DFT results

1. In4Ir6ScZr3 (Pm): r²SCAN average distance from Sc to its 11 nearest neighbors 2.939 Å, average distance from Zr to its 11 nearest neighbors 2.979 Å